Ba6PtS5 (C2/m), (010) slab, 6.7 Å thick layer by r2SCAN -> conduction band minimum below the vacuum level 2.45 eV
K2AgVS4 (Fddd), (010) slab, 6.4 Å thick layer by r2SCAN -> conduction band minimum below the vacuum level 3.42 eV
SrAu2SiSe4 (I222), (100) surface, 9.8 Å film by HSE06 -> conduction band minimum below the vacuum level 3.12 eV
ZrMoSe4 (Cm), sheet, 2 layers by optPBE-vdW (remark: doubtful) -> conduction band minimum below the vacuum level 5.76 eV
SnZrBr6 (R-3), (11-20) slab, 17.1 Å thick layer by PBEsol -> conduction band minimum below the vacuum level 4.83 eV
Cs2AgGaCl6 (Fm-3m), (110) slab, 10.8 Å thick layer by PBEsol -> conduction band minimum below the vacuum level 4.86 eV
AgCuSnTe3 (P2_1/m), (010) slab, 6.4 Å thick layer by PBEsol -> conduction band minimum below the vacuum level 4.78 eV
Ca2CdO3, thin (001)-oriented layer, approx. thickness: 10 Å, orientation: {110} (parent cubic basis), substitution: Sr for outermost Ca by PBEsol -> conduction band minimum below the vacuum level 1.51 eV
ordered Sn0.5Ge0.5Bi2Te4 (Cm), ultrathin sheet, 1L nanosheet by HSE06@PBE (remark: doubtful) -> conduction band minimum below the vacuum level 4.76 eV
Ba5SnS6 (C2/m), (010) slab, 6.6 Å thick layer by r2SCAN -> conduction band minimum below the vacuum level 1.77 eV
NaAlP2Se6, ultrathin sheet by HSE06 -> conduction band minimum below the vacuum level 3.63 eV
GaAl2As3 (Pmn2_1), (100) slab, 4.0 Å thick layer by r²SCAN+SOC -> conduction band minimum below the vacuum level 3.62 eV
Ca2MgWN4 (Pmn2_1), (110) slab, 9.5 Å thick layer by r2SCAN -> conduction band minimum below the vacuum level 1.23 eV
MgHg2Se3 (Imm2), (100) slab, 4.3 Å thick layer by EV93 -> conduction band minimum below the vacuum level 3.50 eV
LiYbO2, thin (001)-oriented layer, ~7 Å thick, outermost Yb replaced by Y by r2SCAN (remark: 4f levels left out) -> conduction band minimum below the vacuum level 1.08 eV
SrAl2As2 (P6_3/mmc), (11-20) slab, 8.0 Å thick layer by PBEsol+D3(BJ) -> conduction band minimum below the vacuum level 3.01 eV